Calculated properties

DFT (r2SCAN) predicts that hexagonal LaPdNi$_{3}$B in P6/mmm, No. 191 has an electronic DOS in a window of about ±0.4 eV centered on the Fermi energy of 0.439 states/eV per atom.
vdW-DF-cx predicts that substitutional lead on the tin site (site 2 of 3) in orthorhombic La$_{4}$GaSn$_{3}$ in Pmm2, No. 25 (1 in every 12 substituted) has an electronic DOS in a window of about ±0.4 eV centered on the Fermi energy of 0.863 states/eV per atom.
SCAN+rVV10 predicts that tetragonal La$_{2}$Ir$_{3}$AgGa$_{4}$ in P-4m2, No. 115 has an electronic DOS in a window of about ±0.4 eV centered on the Fermi energy of 0.651 states/eV per atom.
DFT (PBEsol) predicts that Cd substituting for In in Pt8In2P in Cmmm (1 in 6) has an electronic DOS in a window of about ±0.4 eV centered on the Fermi energy of 0.501 states/eV per atom.
r²SCAN+rVV10 predicts that orthorhombic NbWMoCo$_{5}$ in Amm2, No. 38 has an electronic DOS in a window of about ±0.4 eV centered on the Fermi energy of 0.872 states/eV per atom, a spin polarization around the Fermi energy of -7.71 % and a largest single-site spin moment (m$_{max}$) of 1.382 μB.
BEEF-vdW predicts that substitutional hafnium on the lutetium site in trigonal LuAuAl in P31m, No. 157 (1 in every 9 substituted) has an electronic DOS in a window of about ±0.4 eV centered on the Fermi energy of 0.471 states/eV per atom.
HSEsol predicts that substitutional silver on the palladium site (14-fold site) in orthorhombic Pd$_{3}$B in Pnma, No. 62 (8.33% Ag doping) has an electronic DOS in a window of about ±0.4 eV centered on the Fermi energy of 0.287 states/eV per atom.
r²SCAN+D3(BJ)-ATM+SOC predicts that orthorhombic LaYAuSi$_{3}$ in Fmmm, No. 69 has an electronic DOS in a window of about ±0.4 eV centered on the Fermi energy of 0.322 states/eV per atom.
DFT (r2SCAN) gives tetragonal Ni$_{6}$In$_{2}$N in P4/mmm, No. 123 an electronic DOS in a window of about ±0.4 eV centered on the Fermi energy of 0.717 states/eV per atom.
HSEsol gives orthorhombic ordered TaW$_{0.5}$Mo$_{0.5}$S$_{4}$ in Imm2, No. 44 an electronic DOS in a window of about ±0.4 eV centered on the Fermi energy of 0.291 states/eV per atom.
DFT (r2SCAN) gives substitutional barium on the magnesium site (12-fold site) in anticotunnite dimagnesium silicide (1 in every 16 substituted) an electronic DOS in a window of about ±0.4 eV centered on the Fermi energy of 0.246 states/eV per atom.
DFT (LDA) gives substitutional tantalum on the chromium site in C15 NbCr$_{2}$ in Fd-3m, No. 227 (1 in every 16 substituted) an electronic DOS in a window of about ±0.4 eV centered on the Fermi energy of 1.104 states/eV per atom.
LDA (VWN) gives Sc2FeRuCo4C2 in I4/mmm an electronic DOS in a window of about ±0.4 eV centered on the Fermi energy of 0.756 states/eV per atom, a spin polarization around the Fermi energy of -17.29 % and a largest single-site spin moment (m$_{max}$) of 0.431 μB.
DFT (r2SCAN) predicts that Ga substituting for Sn in Ag6SnSb in P4/mmm (1 in 4) has an electronic DOS in a window of about ±0.4 eV centered on the Fermi energy of 0.277 states/eV per atom.
DFT (PBEsol) gives neutral antisite yttrium on the nickel sublattice in hexagonal YNiP in P6$_{3}$/mmc, No. 194 (36-atom simulation cell) (remark: doubtful: the average over energy may be far from the value at the Fermi level itself, and can even change the other way) an electronic DOS in a window of about ±0.4 eV centered on the Fermi energy of 0.493 states/eV per atom.
DFT (PBEsol) predicts that substitutional molybdenum on the tungsten site in ε-tungsten hemicarbide (1 in every 18 substituted) has an electronic DOS in a window of about ±0.4 eV centered on the Fermi energy of 0.550 states/eV per atom.
MS1 predicts that substitutional gallium on the boron site in AlB2-type zirconium boride in P6/mmm, No. 191 (1 in every 16 substituted) has an electronic DOS in a window of about ±0.4 eV centered on the Fermi energy of 0.109 states/eV per atom.
DFT (PBEsol) predicts that substitutional hafnium on the zirconium site in tetragonal Zr$_{2}$RhPt$_{3}$Si$_{4}$ in P-4m2, No. 115 (1 in every 8 substituted) has an electronic DOS in a window of about ±0.4 eV centered on the Fermi energy of 0.267 states/eV per atom.
hybrid DFT (HSE06) predicts that a neutral N vacancy (site 5 of 5) in Hf3Zr3CN5 in Pmm2 (24-atom cell) has an electronic DOS in a window of about ±0.4 eV centered on the Fermi energy of 0.241 states/eV per atom.
vdW-DF-cx predicts that orthorhombic Sr$_{2}$IrAuIn$_{4}$ in Amm2, No. 38 has an electronic DOS in a window of about ±0.4 eV centered on the Fermi energy of 0.476 states/eV per atom.
DFT (PBEsol) predicts that substitutional cesium on the barium site in tetragonal Ba$_{2}$IrO$_{4}$ in I4/mmm, No. 139 (10% Cs doping) has an electronic DOS in a window of about ±0.4 eV centered on the Fermi energy of 0.489 states/eV per atom.
hybrid DFT (HSE06) gives monoclinic ordered Sn$_{0.4}$Ge$_{0.6}$ in C2/m, No. 12 (remark: doubtful: the average over energy may be far from the value at the Fermi level itself, and can even change the other way) an electronic DOS in a window of about ±0.4 eV centered on the Fermi energy of 0.043 states/eV per atom.
DFT (r2SCAN) predicts that IrNi5CuAu in Immm (remark: doubtful) has an electronic DOS in a window of about ±0.4 eV centered on the Fermi energy of 1.005 states/eV per atom, a spin polarization around the Fermi energy of -49.27 % and a largest single-site spin moment (m$_{max}$) of 0.756 μB.
AM05 predicts that tetragonal Au$_{6}$Ag in P4/mmm, No. 123 has an electronic DOS in a window of about ±0.4 eV centered on the Fermi energy of 0.248 states/eV per atom.